Q: What does r2SCAN+rVV10 give for RbYbBr3 in Pnma?
A: The bulk modulus K is 23 GPa.

Q: What does r2SCAN meta-GGA give for Mo2Ni3P in P63/mmc?
A: The μ_0M_s is 0.20 T and the spin polarization P at the Fermi energy is -35 %.

Task: estimate the r2SCAN meta-GGA result for Sr3Cu3(PO4)4 in P21/c.
Answer: N_V (300 K) 3.7e+20 cm⁻³, splitting between the top valence band and the next same-spin band 0.00 eV and splitting between the highest spin-up and highest spin-down valence states 0.38 eV

Q: What does r2SCAN meta-GGA give for Zr2CoPdZn in P21/m?
A: The stiffness coefficient c46 is 1.6 GPa.

Task: estimate the r2SCAN+U shifted to the HSE06 gap result for K2TlUBr6 in C2/m.
Answer: photon energy at which the direct absorption coefficient reaches 1 μm⁻¹ 3.01 eV, calculated optical absorption onset relative to E_g 0.11 eV, photon energy at which the direct absorption coefficient reaches 10 μm⁻¹ 3.51 eV, absorption coefficient at 589 nm from direct transitions 0.00 per μm and ideal solar cell efficiency for a 0.5 μm thick absorber with direct absorption only 4.4 %

Q: What does r2SCAN+U give for Rb3WF6 in P4/mnc?
A: The m_h* (ab plane) is 24 m_0.

Task: estimate the r2SCAN meta-GGA result for Sc3Ru2Ga4 in C2/m.
Answer: Sc 3d PDOS per atom integrated over occupied states 1.8, E_F-referenced center of mass of the occupied Sc 3d partial DOS -2.05 eV, Ru 4d PDOS per atom integrated over occupied states 7.5, E_F-referenced center of mass of the occupied Ru 4d partial DOS -2.09 eV, Ga 4s PDOS per atom integrated over occupied states 1.1 and E_F-referenced center of mass of the occupied Ga 4s partial DOS -6.69 eV

Q: What does r2SCAN meta-GGA give for Cr2AgAu9 in P4/mmm?
A: The DOS at the Fermi level is 0.28 per eV per atom.

Q: What does HSE06 hybrid DFT give for Sc4GaTe3 in P2/c?
A: The calculated band gap is 0.00 eV.

Q: What does r2SCAN meta-GGA give for FePd8 in I4/mmm?
A: The volume is 14.7 Å3/atom.

Task: estimate the r2SCAN meta-GGA result for Y3Zn in Cmcm.
Answer: minimum Y–Zn interatomic distance 3.01 Å

Q: What does r2SCAN meta-GGA give for ordered Ba0.75Sr0.25 in P-6m2?
A: The minimum Ba–Sr interatomic distance is 4.44 Å and the smallest barium–barium separation d_min is 4.50 Å.